crystal; symmetry; functional; phononic thermal conductivity κph parallel to the crystallographic a axis at 300 K from the BTE at the r2SCAN level [W/(m·K)]; κph(300 K) parallel to b from the Peierls–Boltzmann equation at the r²SCAN level [W/(m·K)]; c-axis κ_lat at 300 K from first-principles Boltzmann transport (r²SCAN) [W/(m·K)]; phonon MFP at 50% of cumulative κL at 300 K from the Boltzmann transport equation with r2SCAN [nm]; direction-averaged phonon thermal conductivity of the isotopically pure crystal at 300 K from the Boltzmann transport equation with r2SCAN [W/(m·K)]; four-phonon scattering rate of heat-carrying phonons normalized to their total rate at 300 K (Boltzmann equation, r2SCAN functional) [%]
barium hafnium oxide Ba2Hf7O16; #148; r2SCAN; 3.93; 3.93; 6.15; 30.5; 4.68; 7.5
magnesium cadmium iodide MgCdI4; #166; r²SCAN+rVV10; 1.97; 1.97; 0.34; 11.8; 1.43; 9.6
Ge9O3N10; #11; r2SCAN; 5.49; 42.62; 10.69; 51.2; 20.78; 8.5
Zn4Se3S; P-43m; r2SCAN; 16.89; 16.89; 16.89; 252.8; 17.59; 15.0